Computed values

formula	symmetry	functional	result
C₄N₅S₃	P1̄, triclinic	r2SCAN+rVV10	computed smallest valence-to-conduction band separation at the same k-point 0.62 eV
YAgAu₄	P6/mmm, hexagonal	r²SCAN	mean atoms-in-molecules (AIM) basin volume for Y 14.5 Å3; mean atoms-in-molecules (AIM) basin volume for Ag 17.6 Å3; mean atoms-in-molecules (AIM) basin volume for Au 21.5 Å3